Calculated properties

Within r2SCAN+rVV10, pseudomorphic V on fcc Co(100) is found to have a lattice mismatch strain with respect to the film's own bcc (100) (positive for a film in tension) of -16.7 % and a lattice mismatch strain of the film against fcc (100) at the same volume per atom (positive if the film is stretched) of -6.5 %.

Within r²SCAN, a F substitutional on Si in C40 MoSi2 (remark: this charge state isn't settled; may be far off, from a poor partition) is found to have a fluorine Bader net charge at a total defect charge of -3 of -0.89 e and a fluorine Bader net charge at a total defect charge of -5 of -0.94 e.

A C substitutional on Pb in Pb2ZrTiO6 (R3m, #160) (at the 3a Wyckoff position, CN = 9 (O), d_avg = 2.77 Å, Δμ_i = 0 for all exchanged species, referenced to the pure elements) was studied in rev-vdW-DF2 with HSE06 band edges (remark: not checked against measurements), where its ΔH_f (E_F = E_VBM + E_g/2) equals 2.04 eV and its defect charge state q (E_F at midgap) equals 2 e.

CHNH2 adsorbed on Ni/Si-terminated NiSi(111) was studied in r2SCAN+rVV10//rev-vdW-DF2 (remark: the same calculation in rev-vdW-DF2 missed its lab check), where its formation energy taking CH4(g), NH3(g) and H2(g) as reference states equals 0.34 eV.

The interstitial-type Frank partial dislocation in BN (F-43m, #216) (b = 1/3⟨111⟩, line direction ⟨110⟩, stacking fault on (111), lowest-energy core structure found, dislocation dipole array with core separation 12 Å) was studied in HSE06 on r2SCAN geometries (remark: not checked against measurements; the cell has little or no gap, so it may not be converged), where its average line energy of the B- and N-terminated dislocation cores, sum of core, elastic strain and fault terms equals 4.039 eV/Å.

Within r2SCAN-D4//ωB97X-D3(BJ), HfI2⁻ formation by electron attachment to gas-phase HfOI2 with loss of a neutral oxygen atom (remark: not checked against measurements) is found to have a thermodynamic threshold (T = 0 K) of 6.28 eV.

PH3 adsorbed on bare AlN(10-10) (coverage 1.08 per nm², intact) was studied in RPBE-D3//r2SCAN+rVV10 (remark: not checked against measurements), where its ΔE_ads (negative means binding) equals -1.06 eV.

Within rev-vdW-DF2, the loss of one H atom from adsorbed CHC to the Rh(211) surface, leaving C2* and H* is found to have a transition-state C–H bond length for the bond being broken of 1.56 Å, a transition-state imaginary-mode wavenumber with immobile slab atoms, sign dropped of 812 cm^-1, a net adsorbate charge at the transition state from Bader analysis of -0.57 e and a ΔZPE‡ (forward) of -0.14 eV.

Within ωB97M-V/SMD//B3LYP-D4, the third transition state in the aqueous cleavage of the Si-O bond of Si(CH3)2(OH)-OSi(OH)3 (a cluster model of a low-k organosilicate) by water (3 further explicit waters, in pure water, associative path; at this point: Si-O breaks and 3 H transfers) is found to have a Wiberg bond order between the central Si and the leaving O of 0.44, an intrinsic atomic orbital partial charge on the central silicon atom of 1.67 e and an IAO atomic charge on the departing O atom of -1.03 e.

Within vdW-DF2, Al(NMe2)3 adsorbed on bare TiN(100) (intact molecule, surface coverage 0.86 nm^-2) is found to have a shortest interfacial Al-N bond, adsorbate Al to substrate N of 1.94 Å.

Within optB88-vdW//r2SCAN+rVV10, (cyclopentadienyl)tris(dimethylamido)hafnium adsorbed on a full inhibitor layer of trichloro(propyl)silane (bound by Si(nPr)Cl3 + H* → SiC3H7Cl2* + HCl; 2.6 per nm²) on amorphous Si3N4 surface with 4.3 NH2 nm⁻² and 4.3 NH nm⁻² (slab cell with a surface area of 1.16 nm²) (remark: not checked against measurements; one patch of a glass that a learned potential made; the slab has a lower form) is found to have a molecular ΔE_ads (negative for binding) of -1.08 eV.

Within HSE06-D3(BJ)//r2SCAN+rVV10 with a ωB97M-V cluster correction, the reaction BH2* + H* → BH* + H2(g) (elimination from an adsorbed fragment; the group's H leaves with the other site's H, and its B atom bonds to that site) at two bonded surface atoms (Si-BH2 and Si-H) on otherwise H-covered Si(110) (1.25 nm² cell) (remark: not checked against measurements) is found to have a ΔE_rxn (to separated products) of 2.15 eV, a reaction energy (to the adsorbed products, before desorption) of 2.11 eV and a desorption energy of the gas-phase product of 0.05 eV.

Within ωB97X-D3(BJ), gaseous GaEtCl2⁻ (doublet, anion of: dichloro(ethyl)gallium) is found to have a Ga–C distance (center to ligand) of 2.021 Å, a Ga–Cl distance (center to ligand) of 2.290 Å, a carbon–gallium–chlorine angle of 106 ° and a bond angle ∠(Cl–Ga–Cl) of 105 °.

Within RPBE on r2SCAN+rVV10 geometries, one Ta atom on free-standing pristine monolayer 1T-HfS2 (remark: not checked against measurements; may not be converged) is found to have a barrier to cross the sheet from its landing position of 2.39 eV.

Within r2SCAN on r2SCAN+rVV10 geometries, a surface O atom (bonded to 2 H and Zn; donating 2 H bonds to O; level with the surface's top heavy atom; one of 4 alike) of hydroxylated wurtzite ZnO(10-10), with 3.0 terminal OH, 3.0 bridging OH and 3.0 H2O per nm² is found to have an O Bader charge (ground state) of -1.35 e and a final-state partial charge on O from Bader analysis, including the charge of the core hole of -0.85 e.

C2H6 adsorbed on bare α-quartz SiO2(0001), closed by siloxane bridges (coverage 0.70 per nm², intact) was studied in r2SCAN+rVV10 (remark: not checked against measurements), where its ΔE_ads (negative means binding) equals -0.18 eV.